First-principles data

SrIrCoB2 (I-4m2), (100) surface, 3.7 Å film
functional: DFT (r2SCAN)
mean distance to the nearest neighbour: 2.145 Å
distance between the film's outermost nuclei: 2.636 Å
shortest distance between two atoms: 1.937 Å

Ga2 In3 Sn2 (100) (C2/m, No. 12), 10.2 Å slab
functional: DFT (PBEsol)
mean distance to the nearest neighbour: 2.959 Å
distance between the film's outermost nuclei: 9.155 Å
shortest distance between two atoms: 2.765 Å

ordered GaP0.5Sb0.5 (010) (Cm, No. 8), 8.2 Å slab
functional: hybrid DFT (HSE06)
mean distance to the nearest neighbour: 2.419 Å
distance between the film's outermost nuclei: 6.968 Å
shortest distance between two atoms: 2.323 Å

Ba3 Mn1 N3 (0001) (P6_3/m, No. 176), 10.9 Å slab
functional: DFT (r2SCAN)
mean distance to the nearest neighbour: 2.149 Å
distance between the film's outermost nuclei: 8.277 Å
shortest distance between two atoms: 1.664 Å

Pb3 S5 Zn2 (010) (C2/m, No. 12), 4.1 Å slab
functional: hybrid DFT (HSE06)
mean distance to the nearest neighbour: 2.391 Å
distance between the film's outermost nuclei: 3.334 Å
shortest distance between two atoms: 2.250 Å

Hf1 Se1 Te1 (Cm, No. 8), atomically thin sheet, thickness of 2 layers
functional: r2SCAN+D3(BJ)
mean distance to the nearest neighbour: 2.729 Å
height between the outermost atoms: 10.31 Å
mean spacing of the layers: 6.644 Å

Ni1 Pt1 (11-20) (P3m1, No. 156), 4.0 Å slab
functional: DFT (PBEsol)
mean distance to the nearest neighbour: 2.441 Å
distance between the film's outermost nuclei: 2.641 Å
shortest distance between two atoms: 2.245 Å

Bi1 Cu1 F2 S1 (100) (Cmcm, No. 63), 3.8 Å slab
functional: hybrid DFT (HSE06)
mean distance to the nearest neighbour: 2.164 Å
distance between the film's outermost nuclei: 2.824 Å
shortest distance between two atoms: 2.162 Å

O6 Sb1 Sr2 Y1 (11-20) (R-3, No. 148), 8.8 Å slab
functional: hybrid DFT (HSE06)
mean distance to the nearest neighbour: 2.071 Å
distance between the film's outermost nuclei: 7.836 Å
shortest distance between two atoms: 1.892 Å

Fe6Ga2Al (C2/m), (100) surface, 7.9 Å film
functional: DFT (r2SCAN)
remark: doubtful: the cells may differ in a second way, such as a distortion that only some of them made, so their differences needn't come from the stated change
mean distance to the nearest neighbour: 2.493 Å
distance between the film's outermost nuclei: 6.543 Å
shortest distance between two atoms: 2.436 Å

Cs1 S2 Sc1 (11-20) (R3m, No. 160), 5.7 Å slab
functional: hybrid DFT (HSE06)
mean distance to the nearest neighbour: 2.692 Å
distance between the film's outermost nuclei: 5.388 Å
shortest distance between two atoms: 2.401 Å

O4 Rh1 Sb1 (010) (P2_1/c, No. 14), 4.6 Å slab
functional: hybrid DFT (HSE06)
mean distance to the nearest neighbour: 1.938 Å
distance between the film's outermost nuclei: 4.316 Å
shortest distance between two atoms: 1.891 Å

IrNi4, (100) film, about 8 Å thick ({310} on the underlying cubic axes), with Fe for the outermost Ni
functional: DFT (PBEsol)
mean distance to the nearest neighbour: 2.430 Å
height between the outermost atoms: 7.607 Å
distance from a replaced site to the nearest atom of the rest of the film: 2.363 Å

Ca1 Ir1 Ta1 (100) (P4/nmm, No. 129), 4.5 Å slab
functional: DFT (r2SCAN)
mean distance to the nearest neighbour: 2.574 Å
distance between the film's outermost nuclei: 3.073 Å
shortest distance between two atoms: 2.406 Å

antifluorite lithium sulfide (110), 4.0 Å slab
functional: DFT (r2SCAN)
remark: doubtful
mean distance to the nearest neighbour: 2.360 Å
shortest distance between two atoms: 2.360 Å

Rh2 Sn1 Y1 (10-10) (P6_3/mmc, No. 194), 11.5 Å slab
functional: DFT (r2SCAN)
mean distance to the nearest neighbour: 2.671 Å
distance between the film's outermost nuclei: 10.01 Å
shortest distance between two atoms: 2.594 Å